## F on O's site in amorphous In-Zn oxide (In:Zn = 1:3)
DD-PBE0 results
remark: a learned potential made the glass; not checked against measurements; a lower hop is often missed; one hop doesn't show how mobile it is
spread (standard deviation) across sites of the lowest one-hop diffusion barrier of F, charge +1: 0.49 eV

## pristine rhodium (111) substrate, surface Rh atom (bonded to 9 Rh, and to C of the adsorbate; level with the adsorbate-free surface's top heavy atom) beside intact adsorbed RuCp2, coverage 1.01 × 10¹⁴ cm⁻²
r2SCAN ΔSCF on r2SCAN+rVV10 geometries results
remark: its lab check passed, but had no case like this; partly dissociated, with a bond stretched by over 18%; at best metastable, as a reacted form is lower
Rh 3d5/2 binding energy (referenced to the Fermi level, calibrated to one measured line): 307.04 eV
binding energy offset of the rhodium 3d5/2 photoemission peak from the substrate's own peak: -0.18 eV
Rh 3d5/2 initial-state shift vs. the substrate line: -0.41 eV
final-state component of the Rh 3d5/2 CLS (referenced to the substrate line): 0.23 eV

## α-Al2O3 (space group R-3c), carbon atom occupying an aluminum lattice site (C(Al)), spin-polarized, total moment 0 μB at charge state -1 and 1 μB at charge state -2, not the lowest-energy structure but a metastable one at charge state -1
DD-r2SCAN results
remark: it has rearranged away from the named sites; one charge is never the lowest (negative U); one vibration describes it poorly; such barriers missed their lab check, and real ones can be far lower
activation barrier for capture of a hole at charge -2, Marcus model: 1.66 eV

## amorphous SiO2 surface with 4.1 OH groups per nm², band of the antisymmetric deformation of CH3 bonded to Si (4 modes per cell) at the reacting site after the step O-H* + SiMe3(NEt2) → O-SiMe2(NEt2)* + CH4, cell area 1.5 nm²
rev-vdW-DF2 results
remark: not checked against measurements; one small patch, and a learned potential made the glass; the product may have lower forms
IR intensity per cell with the field normal to the surface: 6.5 km/mol

## clean 4H-SiC(11-20) surface, surface Si atom (bonded to 3 C, and to O of the adsorbate; 0.1 Å below the adsorbate-free surface's top heavy atom; one of 3 alike) beside adsorbed atomic O, coverage 0.93 × 10¹⁴ cm⁻²
r2SCAN on r2SCAN+rVV10 geometries results
remark: a bond of the surface opens
initial-state Bader charge of Si (no core hole): 2.70 e
Bader charge on Si in the core-hole state, including the charge of the hole: 1.78 e
initial-state Si 2p3/2 CLS range over like atoms (max − min): 0.19 eV

## surface reaction SiF3I_ads → SiF3_ads + I_ads on CoSi2(110), Co/Si termination
rev-vdW-DF2 results
remark: not checked against measurements
reaction energy with each species adsorbed separately: -1.19 eV

## water-solvated [Ba(C2H3O2)(OH)(H2O)4] complex, roughly capped trigonal prismatic, singlet, ligand bound by 2 carboxyl O; ligand, in any protonation state: acetate
ωB97M-V/SMD//B3LYP-D4 with no outer waters results
HOMO eigenvalue: -10.031 eV
orbital energy of the possibly diffuse LUMO: 0.338 eV
implicit-solvent free energy of solvation: -167.9 kJ mol⁻¹
total dipole moment: 13.77 D

## Mo–N(CH3)2 bond scission step Mo((CH3)3CN)2(N(CH3)2)2* → Mo((CH3)3CN)2(N(CH3)2)* + N(CH3)2* on an Mo(321) surface carrying 16.2 B atoms nm⁻², surface cell area 1.67 nm²
harmonic transition-state theory on r2SCAN+rVV10//rev-vdW-DF2 results
remark: the same calculation in rev-vdW-DF2 missed its lab check on clean surfaces' barriers; may be too fast, as any rise to the separated fragments isn't counted
reactive sticking coefficient at 300 °C (log10): 0.0

## amorphous In-Ga-Zn oxide (In:Ga:Zn = 5:1:6), In atom (bonded to 6 O; 3.90 Å from the defect) at an O vacancy holding one H (charge -1; as H on metal; the missing O was bonded to 1 In and 2 Zn; nearest metals Zn at 1.9 Å, Zn at 2.0 Å, In at 2.4 Å, In at 2.7 Å and Zn at 2.8 Å)
r²SCAN results
remark: such values missed their lab check, which had only other elements; a learned potential made the glass; metals trap two of the electrons, and in HSE06 such forms are almost never as stable as charge +1
¹¹⁵In NMR quadrupolar coupling parameter C_Q: 65 MHz
EFG tensor asymmetry: 0.84

## a Si dangling bond (backed by three Si) near the interface of HfSiO4 on Si(001), 0.6 Å into the Si from interface 1, the upper (001) face of Si against HfSiO4, total charge 0, reaction: Si-H + H′2 → Si-H′ + HH′
HSE06 results
remark: one path at one site in one model; this method missed its lab check
EIS − [E(neutral passivated site) + E(H2, gas)]: 0.20 eV
saddle-point energy measured from the neutral passivated site and a gas-phase H2 molecule at infinite separation: 1.78 eV
energy of the reaction end point, taking the isolated charge-neutral passivated site plus H2(g) as zero: 0.20 eV

## silicon (111) capped with CH3, one group per top silicon atom, one impact of a neutral 50 eV Ar atom, perpendicular incidence, aimed 0.1 Å off the highest Si atom, path 0.96 Å from H (2.3 Å above the top) and 0.99 Å from H (2.3 Å above the top), substrate at 0 K, depths from the host's highest atom, positive downward, negative above
r2SCAN molecular dynamics results
remark: one trajectory, not a mean
ΔE_pot(t = 28 fs): 19.30 eV
ΔE_pot(t = 40.7 fs): 14.99 eV
ΔE_pot(t = 73.4 fs): 23.57 eV
ΔE_pot(t = 143.6 fs): 34.49 eV
ΔE_pot(t = 224.1 fs): 28.19 eV
ΔE_pot(t = 304.7 fs): 26.85 eV

## β-Si3N4 (space group P6_3/m), germanium-germanium pair (Ge(Si)–Ge(Si)), charge -1, spin 1/2, about C1 symmetry, nucleus: N with 2 Si at 1.66 to 1.69 Å and 1 Ge at 1.93 Å, 1.93 Å from the atom with the most spin
r2SCAN on HSE06 geometries results
remark: this charge is never the stable one; in a test radical the isotropic part was over 25% off the all-electron value
isotropic hyperfine parameter A_iso of ¹⁴N: 93.2 MHz
¹⁴N dipolar HFCC A_dip (A∥ = A_iso + 2A_dip): 7.49 MHz

## gaseous Sn(allyl)Me3, name: (allyl)trimethyltin
G0W0@ωB97X-D3(BJ)//ωB97X-D3(BJ) results
remark: not checked against measurements
binding energy of occupied level 2, counted from the highest, with levels of like energy grouped: 10.1 eV
binding energy of occupied level 3, counted from the highest, with levels of like energy grouped: 11.1 eV
binding energy of occupied level 4, counted from the highest, with levels of like energy grouped: 12.4 eV
binding energy of occupied level 5, counted from the highest, with levels of like energy grouped: 13.2 eV
binding energy of occupied level 6, counted from the highest, with levels of like energy grouped: 13.8 eV
binding energy of occupied level 7, counted from the highest, with levels of like energy grouped: 14.1 eV

## hydroxylated monoclinic HfO2(001), with 7.6 bridging OH per nm², reaction O-Zr(C5H5)(NMe2)2* + H2O → O-Zr(C5H5)(NMe2)(OH)* + HNMe2 (co-reactant's ligand exchange; following O-H* + ZrCp(NMe2)3 → O-Zr(C5H5)(NMe2)2* + HNMe2; the grafted Zr is bonded to two O and one OH of the surface), 1.06 nm² cell
r2SCAN+rVV10 results
ε_HOMO of the starting slab relative to the vacuum level: -5.27 eV
vacuum-aligned lowest empty level of the slab before the surface reaction: -1.62 eV
change in outward electric dipole moment per cell on forming the activated complex from the unreacted surface: -0.03 e Å
Hirshfeld partial charge of the reacting Hf at the TS: 0.90 e

## O vacancy decorated with 2 H atoms near the amorphous ZrO2/amorphous SiO2 interface, d_int = 0.3 Å (in a-ZrO2, from interface #1)
HISS results
remark: one site in one model; a metastable level in HSE06; the same calculation in HSE06 missed its lab check
+1/0 trap level above the valence band edge of amorphous ZrO2: 2.22 eV

## sphalerite (ZnS), aluminum-aluminum pair (Al(Zn)–Al(Zn)), charge 0, atom: Al with 4 S at 2.32 to 2.80 Å and 1 Al at 2.56 Å, part of the defect
PBEsol ΔSCF on r2SCAN geometries results
remark: such values missed their lab check, which had only other elements
Al 2p binding energy minus that of aluminum substituting for zinc in charge state +1: -1.39 eV

## reaction of WBr5 with SiH2Cl2 to form W(SiHCl2)Br4 and HBr in the gas phase
ωB97M-V//ωB97X-D3(BJ) results
remark: not checked against measurements; strong spin-orbit coupling is left out; an atom bridges the metal and another atom in the product
enthalpy change from reactants to products at 298 K: 54.7 kJ mol⁻¹
Gibbs free energy of reaction at 100 °C and 1 bar: 63.4 kJ mol⁻¹
Gibbs free energy of reaction at 200 °C and 1 bar: 66.0 kJ mol⁻¹
Gibbs free energy of reaction at 300 °C and 1 bar: 68.6 kJ mol⁻¹
Gibbs free energy of reaction at 400 °C and 1 bar: 71.1 kJ mol⁻¹

## zinc on the hafnium site near the interface of a-HfO2 on a-In3GaZn2O8, 1.7 Å deep in the a-HfO2 layer measured from interface 2, bonded to 6 O
HSE06 results
remark: one site in one model; involves a charge at which the stack's own anions bond to each other; not converged with the cell's size; this method missed its lab check; includes rebonding
configuration coordinate displacement ΔQ for the +2/0 transition: 13.6 amu^½ Å

## the gas-phase dissociative electron attachment e⁻ + Ge(MeCp)2 → Ge(MeCp) + MeCp⁻
PBE0-D3(BJ)//ωB97X-D3(BJ) results
remark: not checked against measurements
thermodynamic threshold (T = 0 K): 1.12 eV

## 0.5 ML O(3-fold hollow)/W(110)-(2×1), F atom (in F5Mo; bonded to Mo; F-Mo 1.82 Å) of reacted MoF6 (split into F5Mo (on O and W) and F (on W)), coverage 0.88 × 10¹⁴ cm⁻²
PBEsol ΔSCF on r2SCAN+rVV10 geometries results
remark: its lab check passed, but had no case like this; other products may be lower
F 1s binding energy (referenced to the Fermi level, calibrated to one measured line): 684.50 eV

## reaction Ru(acac)2(CO)2* + O* → Ru(acac)2(CO)* + CO2* on Ru(10-15) precovered with 5.9 O per nm², 1.69 nm² cell, acac: acetylacetonate
harmonic transition-state theory on optB88-vdW//rev-vdW-DF2 results
remark: the same calculation in rev-vdW-DF2 missed its lab check on clean surfaces' barriers; the layer rearranges into a higher form than its reference, and a lower one may exist; the search may have missed a lower arrangement of the layer; the barrier may be too low, as DFT didn't follow the whole path; DFT didn't follow the whole path; may be too fast, as any rise to the separated fragments isn't counted
log10 k_fwd (s⁻¹ per site, unit coverages) at 200 °C: -3.8
log10 k_fwd (s⁻¹ per site, unit coverages) at 300 °C: -0.7
log10 k_fwd (s⁻¹ per site, unit coverages) at 400 °C: 1.5

## bulk AlSb (F-43m) in which 1.56% of the antimony sites are occupied by silicon (impurity density 2.7×10²⁰ cm⁻³), periodic impurity array (q = 0), undoped r2SCAN+rVV10 latt. params., w/o SOC
TASK on r2SCAN geometries results
remark: not checked against measurements
rigid-band Fermi energy measured downward from the valence band edge of the dopant-free host at matched hole density: 0.115 eV
N(EF) of the undoped host with rigid bands at the same hole concentration: 3.5e+21 per eV per cm³

## inward diffusive transport of N at the mixed Al–Rh termination of RhAl(110), 1.3 N/nm², most stable site at depth ≤ 2.15 Å → most stable site at 2.15–4.3 Å depth
rev-vdW-DF2 results
remark: not checked against measurements; not the effective barrier, as the route passes a lower minimum that would trap the atom
energy of the saddle point relative to the starting site, without zero-point energy: 1.20 eV

## reaction Pt(CH2CHCH2)2(g) → Pt(s) + 7/4 CH2CCH2(g) + 3/4 CH4(g)
RPBE//rev-vdW-DF2 results
remark: this method missed its lab check, putting depositions too far uphill
ΔEel for the reaction: 0.70 eV
reaction free energy at 200 °C with each gas at 1 bar: -0.65 eV
reaction free energy at 300 °C with each gas at 1 bar: -0.89 eV
reaction free energy at 400 °C with each gas at 1 bar: -1.14 eV

## additional magnesium atom in the amorphous Zn2SiO4 matrix, q = +2 e, averaged over the simulation cells
r²SCAN results
remark: a learned potential made the glass
Bader charge of Mg in the initial-state minimum before the hop: 1.77 e
total spin magnetic moment at the initial NEB endpoint: 0.0 μ_B
distance from Mg to its nearest atom at the start of migration: 2.00 angstrom
E_strain(IS) of the amorphous host, migration: 3.64 eV

## amorphous 2:1:3 indium-gallium-zinc oxide, O atom (bonded to 2 In and 1 Ga; to 3 In and 1 Ga without the defect; 1.82 Å from the defect) at interstitial H (charge +1; as a hydroxyl; nearest metals Zn at 2.4 Å, Ga at 2.4 Å, In at 2.4 Å, Zn at 2.6 Å and In at 2.7 Å)
LAK on r2SCAN geometries results
remark: such values missed their lab check; a learned potential made the glass; includes a lasting rearrangement of the glass
nuclear quadrupole coupling constant C_Q of ¹⁷O: 4.32 MHz

## additional nickel atom in the amorphous Y2Si2O7 matrix, most stable site in each amorphous cell, cell-averaged
r²SCAN results
remark: not checked against measurements; a learned potential made the glass
(+3/+2) charge transition level above the VBM: 0.24 eV
(+2/+1) charge transition level above the VBM: 2.36 eV
(+1/0) charge transition level above the VBM: 3.00 eV
(0/-1) charge transition level above the VBM: 3.47 eV

## glassy SiO_x at x = 1.75 (Si40O70 structural model), reaction Si-O + H2 → Si-H + H-O of one molecule with one Si-O bond, for one representative 1.61 Å Si–O bond, attacked Si coordinated by 4 O, leaving O by 2 Si, Si–O–Si angle 123°
r2SCAN+rVV10 results
remark: the glass is a bond-switching model; the highest of 2 saddles
calculated E_LUMO − E_HOMO at Γ for the TS cell: 4.64 eV

## reaction H2* + Cl* → HCl* + H* on Ru/Si-terminated CsCl-type RuSi(110) precovered with 8.2 Cl per nm², surface cell area 0.97 nm²
rev-vdW-DF2 results
remark: not checked against measurements; the layer rearranges into a higher form than its reference, and a lower one may exist; the surface itself rearranges; the layer rearranges into a lower form than its reference; the layer has a lower arrangement that the search missed; the search may have missed a lower arrangement of the layer
reaction energy with each species adsorbed separately: 0.13 eV

## the first transition state in the aqueous cleavage of the Si-O bond of Si(OH)2-O in the ring Si(OH)2O(SiH2O) (a cluster model of strained SiO2) by two HF, 3 further explicit waters, etchant at 1 mol/L, its parts already together, associative path; at this point: Si-F forms and 4 H transfers
ωB97M-V/SMD//B3LYP-D4 results
Si-O WBO (bond to leaving group): 0.66
IAO atomic charge at the Si centre: 1.90 e
charge of the departing O atom in the intrinsic atomic orbital basis: -1.05 e
Si-F Wiberg bond order (forming bond): 0.17

## amorphous In-Ga oxide (In:Ga = 2:1), O atom (bonded to 3 In at 2.06 to 2.12 Å), defect-free, quenched sample 7
HSE06 on r2SCAN geometries results
remark: such values missed their lab check; a learned potential made the glass
nuclear quadrupole coupling constant C_Q of ¹⁷O: 6.11 MHz

## bare tetragonal SrTiO3(001), SrO-ended, ordered monolayer of the thiol C10H5F17S (R-SH → RS* + H*, R = 1H,1H,2H,2H-perfluorodecyl, H* on a surface anion), 1.65 molecules/nm², 1 per cell
BEEF-vdW on rev-vdW-DF2 geometries results
remark: this kind of calculation missed its lab check; such changes were mostly too negative
ΔWF upon coating (vacuum-level offset, band bending not included): 0.98 eV